Computed values

With HSE06+D3(BJ), we obtain for H4SnP2F2 [C2/m] (-3% biaxial strain in the (001) plane) (remark: without LO-TO splitting) a highest Γ-point phonon frequency of 2524 cm^-1.